formula; space group; system; theory; remark; substitution energy [eV]
wurtzite-stannite MgCu2SiS4; -; Ir-for-Mg substitution (IrMg), 1 out of 4; DFT-LDA; doubtful: it includes the strain energy of another functional's geometry; 4.73
Sc3In7; P-1; Hf substituting for Sc (next to 10 In and 2 Sc), 1 in 9; PET-MAD-S 1.6 (machine-learned potential); -; 0.69
Cd3Tl2Sb3; No. 2; Pb-for-Sb substitution (PbSb) (next to 3 Cd and 1 Sb), 1 out of 12; vdW-DF-cx; doubtful: it includes the strain energy of another functional's geometry; 0.66
Y2IrSi2; C2/m; Mn substituting for Ir, 1 in 6; r2SCAN meta-GGA; doubtful: a missing or small moment may come from starting with too little spin, or none; 2.04
Sr2Pd4InAs3; C222; La substituting for Sr, 1 in 6; DFT (PBEsol); -; -0.76
Pd6CuIn; P4/mmm; Pt substituting for Pd (next to 2 Cu, 2 In and 8 Pd), 1 in 24; HSE06 hybrid DFT; -; 0.12
TaNb2W5; I4/mmm; Mo substituting for Ta, 1 in 4; PET-MAD-S 1.6 (machine-learned potential); -; 0.22
Ta2Rh5Ni; Pbam; Pt substituting for Ni, 1 in 4; r2SCAN meta-GGA; -; -0.70